RhNaKRbH6 (P3m1, No. 156)
functional: MACE-MPA-0 (machine-learned potential)
volume per atom: 17 Å^3/atom